Calculated properties

Within r2SCAN+SOC, Sn at the As position in Pt₅YAs (P4/mmm, No. 123) (1 out of 4) is found to have a mean density of states in a window of roughly ±0.4 eV centred on E_F of 0.217 states/eV per atom.